DFT results

Calculations on AgGaPd4 (Cmmm, No. 65) with r2SCAN+rVV10 yield a mean density of states in a window of roughly ±0.2 eV centred on EF of 0.333 states/eV per atom.
With MS1, we obtain for Nb3Si2 (P4/mbm, No. 127) a mean density of states in a window of roughly ±0.2 eV centred on EF of 0.638 states/eV per atom.
With HSE06, we obtain for Al4Pt3Ru (P4/mmm, No. 123) a mean density of states in a window of roughly ±0.2 eV centred on EF of 0.202 states/eV per atom, a polycrystalline shear modulus in the Voigt-Reuss-Hill approximation of 88.24 GPa, a Hill-averaged Young's modulus of 232.4 GPa, an elastic stiffness c11 of 327.9 GPa, an elastic stiffness c12 of 144.1 GPa and an elastic stiffness c13 of 173.8 GPa.
Calculations on CoCu2Pt2 (P-3m1, No. 164) with AM05 yield a mean density of states in a window of roughly ±0.2 eV centred on EF of 0.803 states/eV per atom, a spin polarization near the Fermi level of -54.05 % and a largest atomic spin magnetic moment of 1.810 μB.
Calculations on D022 vanadium trialuminide ([100], [001] shear strain component = +2.4%) with optB88-vdW yield a mean density of states in a window of roughly ±0.2 eV centred on EF of 0.241 states/eV per atom and an average Fermi velocity of 1.956 10⁵ m/s.
With PBEsol, we obtain for W2Ru5 (R-3m) (-1.2% biaxial strain in the (0001) plane) a mean density of states in a window of roughly ±0.2 eV centred on EF of 1.088 states/eV per atom, a strain energy Es of 8.499 meV/atom and a ⟨σ∥⟩ (tension positive) of -8.376 GPa.
With PBEsol+SOC, we obtain for Co3Hf2Ni4 (C2/m, No. 12) a mean density of states in a window of roughly ±0.2 eV centred on EF of 0.949 states/eV per atom, a largest atomic spin magnetic moment of 1.031 μB and a magnitude of the largest atomic orbital magnetic moment of 0.065 μB.
Calculations on HfS2Te2W (P3m1, No. 156) with HSE06 yield a mean density of states in a window of roughly ±0.2 eV centred on EF of 0.174 states/eV per atom.
With TASK, we obtain for AuIrZr2 (Pmc21, No. 26) a mean density of states in a window of roughly ±0.2 eV centred on EF of 0.521 states/eV per atom.
Calculations on Co4Ga2MgV (P4/mmm, No. 123) with AM05 yield a mean density of states in a window of roughly ±0.2 eV centred on EF of 0.962 states/eV per atom, a spin polarization near the Fermi level of 17.96 % and a largest atomic spin magnetic moment of 0.118 μB.
With PBEsol, we obtain for Ba2GaSe (Cmcm, No. 63) ([100], [001] shear strain component = +4.5%) a mean density of states in a window of roughly ±0.2 eV centred on EF of 0.731 states/eV per atom, a strain energy Es of 6.352 meV/atom and a τ_shear of 1.296 GPa.
Calculations on O4Pb2V (I4/mmm, No. 139) with PBEsol yield a mean density of states in a window of roughly ±0.2 eV centred on EF of 0.311 states/eV per atom, a spin polarization near the Fermi level of 85.42 % and a largest atomic spin magnetic moment of 0.692 μB.
Calculations on W3Pd2 (I4/mmm) (+1% biaxial strain in the (110) plane) with LDA yield a mean density of states in a window of roughly ±0.2 eV centred on EF of 0.768 states/eV per atom.
With HSEsol, we obtain for AgAl5Cu4 (P4/mmm, No. 123) (+2.4% strain applied along the [110] axis) a mean density of states in a window of roughly ±0.2 eV centred on EF of 0.258 states/eV per atom and a uniaxial stress (tension positive) of 3.585 GPa.
With revTPSS, we obtain for LaAg2Pb2 (I4/mmm) a mean density of states in a window of roughly ±0.2 eV centred on EF of 0.287 states/eV per atom.
With PBEsol, we obtain for Mo2V (I4/mmm, No. 139) a mean density of states in a window of roughly ±0.2 eV centred on EF of 0.521 states/eV per atom and an average Fermi velocity of 6.950 10⁵ m/s.
With GAM, we obtain for CuTa9 (Cmmm, No. 65) a mean density of states in a window of roughly ±0.2 eV centred on EF of 1.213 states/eV per atom.
With r2SCAN, we obtain for Heusler Co2MnSn a mean density of states in a window of roughly ±0.2 eV centred on EF of 0.433 states/eV per atom, an average Fermi velocity of 4.890 10⁵ m/s, a spin polarization near the Fermi level of 16.92 % and a largest atomic spin magnetic moment of 3.458 μB. In the lab, Co2MnSn (Fm-3m) shows an ordered moment of 4 μB (L2_1, for Mn).
Calculations on Ir5MnV4 (P4/mmm, No. 123) with rMS-RPBEl yield a mean density of states in a window of roughly ±0.2 eV centred on EF of 1.015 states/eV per atom, a spin polarization near the Fermi level of 8.50 % and a largest atomic spin magnetic moment of 2.768 μB.
With MGGAC, we obtain for Fe4Pd3Ni (I4/mmm) a mean density of states in a window of roughly ±0.2 eV centred on EF of 0.586 states/eV per atom, a spin polarization near the Fermi level of -55.89 % and a largest atomic spin magnetic moment of 3.143 μB.
Calculations on Al5Rh2Ti (Cm, No. 8) (+1.6% strain applied along the [001] axis) with HSE06 yield a mean density of states in a window of roughly ±0.2 eV centred on EF of 0.366 states/eV per atom.
With PBEsol+SOC, we obtain for gadolinium trihydride (P63/mmc, No. 194) ((0001) biaxial strain, ε = -1%) a mean density of states in a window of roughly ±0.2 eV centred on EF of 0.039 states/eV per atom, a largest atomic spin magnetic moment of 6.756 μB and a magnitude of the largest atomic orbital magnetic moment of 0.014 μB.
Calculations on TaPt6Sn (P4/mmm) with r2SCAN yield a mean density of states in a window of roughly ±0.2 eV centred on EF of 0.482 states/eV per atom.
With OFR2, we obtain for HfZrTaSe6 (P3m1) a mean density of states in a window of roughly ±0.2 eV centred on EF of 0.319 states/eV per atom.